[DFT-HSE06] MgZr4InC2 [P-6m2], neutral Mg-on-Zr antisite (site 2 of 2), 32-atom cell, from the pure elements (remark: doubtful: it includes the strain energy of another functional's geometry): formation energy E_f = 1.99 eV
[PBEsol+D3] Ga1 In1 Te3 [P1, #1], neutral vacancy on the tellurium sublattice (next to 2 Ga and 1 In), relative to the pure elements, supercell of 30 atoms (remark: doubtful: it includes the strain energy of another functional's geometry): formation energy E_f = 2.13 eV
[PET-OMAD-S (machine-learned potential)] Ga1 Nb1 Pt6 [P4/mmm, #123], neutral platinum on the gallium site, relative to the pure elements, supercell of 32 atoms: formation energy E_f = 1.66 eV
[DFT (LDA)] Cs1 Na2 P1 [Pmmn, #59], neutral hydrogen at an interstitial site, relative to the pure elements, supercell of 32 atoms (remark: doubtful: it includes the strain energy of another functional's geometry): formation energy E_f = 0.04 eV
[r2SCAN+rVV10] As1 Be1 H1 Sr1 [P4/nmm, #129], neutral vacancy on the beryllium sublattice, relative to the pure elements, supercell of 32 atoms (remark: doubtful: it includes the strain energy of another functional's geometry): formation energy E_f = 1.81 eV
[optB88-vdW] Bi3 Sb1 Sn3 [P1̄, #2], neutral vacancy on the tin sublattice (site 2 of 3), relative to the pure elements, supercell of 28 atoms (remark: doubtful: it includes the strain energy of another functional's geometry): formation energy E_f = -0.20 eV
[TM] K1 S5 Ta1 [P2₁/c, #14], neutral native sulfur interstitial, relative to the pure elements, supercell of 56 atoms (remark: doubtful: it includes the strain energy of another functional's geometry): formation energy E_f = 0.44 eV
[DFT-PBEsol] TaNb2P3 [Cm], neutral H interstitial, 48-atom cell, from the pure elements (remark: doubtful: it relaxed to a cell whose proportions differ from the given one's by over 8%): formation energy E_f = -0.28 eV
[DFT-PBEsol] N2 P1 Zr4 [Cmcm, #63], neutral vacancy on the phosphorus sublattice, relative to the pure elements, supercell of 28 atoms: formation energy E_f = 3.44 eV
[SevenNet-l3i5 (machine-learned potential)] Mg5 O8 Zn3 [P3m1, #156], neutral vacancy on the magnesium sublattice (site 2 of 5), relative to the pure elements, supercell of 48 atoms: formation energy E_f = 7.24 eV
[DFT-PBEsol] Bi9 Ca1 La2 [P4/mmm, #123], neutral vacancy on the lanthanum sublattice, relative to the pure elements, supercell of 24 atoms (remark: doubtful): formation energy E_f = 2.95 eV
[DFT-r2SCAN] Cr1 W8 [I4/mmm, #139], neutral chromium on the tungsten site (14-fold site), 27-atom simulation cell, W-rich chemical potentials: formation energy E_f = 0.06 eV
[DFT-HSE06] Ag1 Au1 Cu1 Mg3 Y3 [P3, #143], neutral gold on the yttrium site, relative to the pure elements, supercell of 27 atoms (remark: doubtful: it includes the strain energy of another functional's geometry): formation energy E_f = 1.00 eV
[DFT (LDA)] Al1 Ba2 Mg3 [R3̄m, #166], neutral vacancy on the aluminum sublattice, relative to the pure elements, supercell of 24 atoms (remark: doubtful: it includes the strain energy of another functional's geometry): formation energy E_f = 1.24 eV
[vdW-DF2] Al3 As5 Ga4 P2 [Cm, #8], neutral arsenic on the gallium site (site 4 of 4), relative to the pure elements, supercell of 42 atoms (remark: doubtful: it includes the strain energy of another functional's geometry): formation energy E_f = 2.22 eV
[DFT (LDA)] Hf2Sn2S3Se5 [P3m1], neutral Hf interstitial, 36-atom cell, from the pure elements (remark: doubtful: it includes the strain energy of another functional's geometry): formation energy E_f = -3.15 eV
[DFT-r2SCAN] TiTaCo2 [P4/mmm], neutral Ti-on-Ta antisite, 32-atom cell, from the pure elements: formation energy E_f = -0.20 eV
[PET-MAD-S 1.6 (machine-learned potential)] C1 Ge1 Hf1 Zr1 [P6̄m2, #187], neutral zirconium on the germanium site (next to 6 Hf), relative to the pure elements, supercell of 32 atoms: formation energy E_f = 2.71 eV
[DFT-r2SCAN] Ti2Ir2CoCuAl2 [P-4m2], neutral Cu-on-Ir antisite (site 2 of 2), 32-atom cell, from the pure elements: formation energy E_f = 1.74 eV
[DFT-HSE06] Ge3 Si5 [P4̄m2, #115], neutral vacancy on the germanium sublattice (site 2 of 2), 32-atom simulation cell, Ge-rich chemical potentials (remark: doubtful: it includes the strain energy of another functional's geometry): formation energy E_f = 4.09 eV
[MACE-MPA-0 (machine-learned potential)] Se2 Y3 [R3̄m, #166], neutral vacancy on the yttrium sublattice (6-fold site), 35-atom simulation cell, Y-rich chemical potentials: formation energy E_f = 1.20 eV
[MS-PBEl] Al4 Mn1 Pt2 [R3̄m, #166], neutral manganese on the aluminum site (11-fold site), relative to the pure elements, supercell of 28 atoms (remark: doubtful: it includes the strain energy of another functional's geometry): formation energy E_f = 0.72 eV
[r2SCAN+D3(BJ)] Pt5 Se8 Te2 [P3̄m1, #164], neutral vacancy on the selenium sublattice (site 4 of 4), relative to the pure elements, supercell of 45 atoms: formation energy E_f = 2.05 eV
[vdW-DF-C09] Cu3 Mg1 Zn9 [P1̄, #2], neutral vacancy on the zinc sublattice (12-fold site), relative to the pure elements, supercell of 26 atoms (remark: doubtful: it includes the strain energy of another functional's geometry): formation energy E_f = 1.23 eV